With PBEsol, we obtain for InAlO3 (P63/mmc) a volume of 11 Å³ per atom.
With PBEsol, we obtain for a neutral lattice vacancy (VAu) in Au (I4/mmm) (27-atom simulation cell, +1.6% equibiaxial strain parallel to (001)) a density of states within about 0.4 eV of the Fermi level of 0.256 states/eV per atom.
With r2SCAN, we obtain for Al6P2SbAs3 (Cm) a volume of 23 Å³ per atom.
With r2SCAN, we obtain for HfTiO4 (P2/c) a calculated band gap of 3.3 eV. Experimentally, HfTiO4 (orthorhombic, Pbcn) has an optical gap of 3.42 eV (nanostructure, nanocrystalline sputtered film, allowed indirect transition, optical transmission).
Calculations on the Ge2IrNiPd2(100) surface (P4/nmm) (t_film = 3.7 Å) with r2SCAN yield a work function of 4.9 eV.
With PET-MAD-S 1.6 (machine-learned potential), we obtain for a sheet of Pb2Sn2SO3 (remark: doubtful: the cell and its end members may not have kept one structure) an energy of mixing from PbSnO2 and PbSnS2 as such sheets of 132.2 meV/atom.
Calculations on Pb at the Ga position (PbGa) in Ga2S2Te (I41md) (1 in every 12 substituted) with PBE0 yield a calculated gap between filled and empty levels of 1.379 eV, a net spin moment of the cell of 1 μB and a largest spin moment on one atom of 0.299 μB.
With rev-vdW-DF2, we obtain for a sheet of HfZrSe2Te2 (Pm) (2 layers) a density of states within about 0.2 eV of the Fermi level of 0.203 states/eV per atom.
With SevenNet-l3i5 (machine-learned potential), we obtain for GaGeO7ScSi (P1) a shear modulus (Hill average) of 55.29 GPa, a Young's modulus (Hill average) of 146.1 GPa, a highest zone-centre vibration of the computed cell of 1015 cm⁻¹, a Poisson's ratio (Hill average) of 0.321, a longitudinal speed of sound in a polycrystal of 7.036 km/s and a transverse speed of sound in a polycrystal of 3.613 km/s.
Calculations on the neutral Bi vacancy (VBi) (site 2 of 3) in alpha-Bi2O5Se (Aem2) (32-atom simulation cell, with respect to the elemental phases) with r²SCAN+D3(BJ) yield a formation energy of 6.6 eV.
Calculations on Ni at the Cu position (NiCu) in AgAl6Cu (Pmmm) (1 in every 4 substituted) with SCAN (remark: doubtful) yield a density of states within about 0.4 eV of the Fermi level of 0.313 states/eV per atom.
Calculations on BiInSe2Te (R3m) with LDA yield a calculated band gap of 0.2 eV.